Simulation summary

rev-vdW-DF2 predicts that the reaction CH3CH2CH2* → CH3CHCH2* + H* on Si/Ti-terminated Ti5Si3(0001) (remark: this method missed its lab check; the program warned about an electronic state) has an intrinsic activation energy of the surface step, from the adsorbed reactant of 0.86 eV.